compound; symmetry; case; functional; remark; result
bare tungsten(110); -; inhibitor layer of (dimethylamino)dimethyl(octyl)silane (bound by SiMe2(nOct)(NMe2) → SiC11H26N* + CH3*), 1.48 nm² cell, 0.7 molecules per nm²; r2SCAN+rVV10; this form may be reached only by further steps; "mean length of the Si-W bonds to the surface 2.71 Å; mean length of the N-W bonds to the surface 2.27 Å; mean Bader charge of a molecule's largest adsorbed fragment -0.46 e; change in the cell's dipole moment from the uninhibited surface (positive if its positive end points outward) 1.14 e Å"
gas-phase reaction GaH3(PMe3) → GaH3 + PMe3; -; -; CCSD(T)//PBE0-D3(BJ); -; bond dissociation enthalpy at 298 K 97.2 kJ/mol
clean GaN (10-10) facet; -; "reaction NH3(g) → NH2* + H* (dissociative adsorption; NH2 goes to the Al atom and H to the N atom) at two bonded surface atoms (bare Al and bare N), 1.32 nm² cell"; r2SCAN+rVV10; -; "Bader charge of the reacting Al atom at the transition state 2.50 e; Bader charge of the reacting H atom at the transition state 0.48 e"
gas-phase dissociative ionization e⁻ + AlMe2(iPr) → AlMe(iPr) + CH3⁺ + 2 e⁻; -; -; B2GP-PLYP-D3(BJ)//ωB97X-D3(BJ); not checked against measurements; thermochemical threshold energy at 0 K 13.21 eV
step in which adsorbed TiCl4 and adsorbed SiH3 react to give adsorbed TiCl3 and adsorbed SiH3Cl on Si-terminated C54-TiSi2(111); -; -; harmonic transition-state theory on rev-vdW-DF2; "this method missed its lab check on barriers; further bonds break past the saddle"; "log10 of the forward rate constant in s⁻¹ (200 °C, per site at unit coverages) 7.9; log10 of the forward rate constant in s⁻¹ (300 °C, per site at unit coverages) 8.6; log10 of the forward rate constant in s⁻¹ (400 °C, per site at unit coverages) 9.1"
gas-phase dissociative electron attachment e⁻ + Ir(MeCp)(CO)2 → Ir(CO)2⁻ + MeCp; -; -; r2SCAN-D4//ωB97X-D3(BJ); not checked against measurements; thermochemical threshold energy at 0 K 1.78 eV
HF-mediated hydrolytic cleavage of the Si–Cl bond of SiCl2(OH)-Cl in water; -; 3 further explicit waters, etchant at 1 mol/L, associative path; r2SCAN-D4/SMD//B3LYP-D4; "this method missed its lab check; the change with temperature is unreliable"; log10 of the Eyring rate per bond in s⁻¹ (80 °C, 1 mol/L of etchant) 4.6
dissociation of adsorbed SiCl2F into SiCl2* and F* on Si-terminated t-MoSi2(112) (tetragonal); -; -; harmonic transition-state theory on optB88-vdW//rev-vdW-DF2; "the same calculation in rev-vdW-DF2 missed its lab check on barriers; the saddle has no imaginary mode on a rigid slab"; "log10 of the forward rate constant in s⁻¹ (200 °C) 6.8; log10 of the forward rate constant in s⁻¹ (300 °C) 7.7; log10 of the forward rate constant in s⁻¹ (400 °C) 8.3; log10 of the backward rate constant in s⁻¹ (300 °C, per site at unit coverages) 6.5"
gas-phase reaction CH3CH(CH3)NH2 → CH3CHCH2 + NH3; -; -; optB88-vdW//PBE0-D3(BJ); not checked against measurements; reaction enthalpy at 298 K 57.6 kJ/mol
dissociation of adsorbed CH3CC into adsorbed CH2CC and H on Mo(110); -; -; harmonic transition-state theory on r2SCAN+rVV10//rev-vdW-DF2; the same calculation in rev-vdW-DF2 missed its lab check on barriers; "log10 of the forward rate constant in s⁻¹ (200 °C) 6.5; log10 of the forward rate constant in s⁻¹ (300 °C) 7.7; log10 of the forward rate constant in s⁻¹ (400 °C) 8.4; log10 of the backward rate constant in s⁻¹ (300 °C, per site at unit coverages) 7.7"
CaPdIn2; Cmcm; r2SCAN structure, axes a < c < b; r2SCAN with spin–orbit coupling; -; ballistic conductance per area (across the (111) plane) 0.476 ×10¹⁵ S/m²
gas-phase dissociation Al(SiMe3)Cl2 → Al(SiMe3)Cl + Cl; -; -; CCSD(T)//ωB97X-D3(BJ); not checked against measurements; bond dissociation energy at 0 K 5.03 eV
Ca3Zr2O7 (Ruddlesden-Popper); -; (001) film at -2% biaxial strain, space group Cmc21; GGA-PBEsol; not checked against measurements; theoretical band gap 4.10 eV
one Xe atom on free-standing graphene with a six-atom hole (one ring) whose 6 rim atoms are replaced by O; -; -; transition-state theory on r2SCAN+rVV10; "not checked against measurements; rough, by a factor of ten or more; no tunnelling"; "log10 of the rate of crossing the barrier through the sheet in s⁻¹ (per opening, from the gas at 1 bar, 25 °C) -19.0; log10 of the prefactor for crossing the barrier through the sheet in s⁻¹ (per opening, from the gas at 1 bar, 25 °C) 5.3; log10 of the rate of crossing the barrier through the sheet in s⁻¹ (per opening, from the gas at 1 bar, 400 °C) -5.2; log10 of the prefactor for crossing the barrier through the sheet in s⁻¹ (per opening, from the gas at 1 bar, 400 °C) 5.5"
oxygen vacancy (V_O) in amorphous indium zinc oxide with In:Zn = 1:1; -; mean over samples, Fermi level at the conduction band minimum, against ½O2; HSE06 (relaxed in HSE06); "a learned potential made the glass; not checked against measurements"; "formation energy at the most stable site (charge +2) 1.57 eV; formation energy at the most stable site (charge 0) 2.23 eV"
amorphous SiO2 surface model (OH coverage = 4.1 nm⁻²); -; "band of the skeletal bend at CH bonded to two C (mixed with the skeletal bend at C bonded to two C and Si; the 3rd highest in wavenumber of 3 such; one mode per cell) at the reacting site after the step O-H* + SiPh(OMe)3 → O-SiPh(OMe)2* + MeOH, 1.5 nm² cell"; r2SCAN+rVV10; "one small patch, and a learned potential made the glass; the product may have lower forms"; share of the named motion in the band 75 %